Calculated properties

With AK13, we obtain for monoclinic FrBrCl (C2/m) (at 2 GPa) an average electronic part of the relative permittivity of 3.188 and a zero-frequency electronic refractive index (directional average) of 1.785.
With r2SCAN meta-GGA, we obtain for monoclinic BiLi$_2$SbTe$_4$ (P2/m) (remark: doubtful) an average electronic part of the relative permittivity of 15.35 and a zero-frequency electronic refractive index (directional average) of 3.918.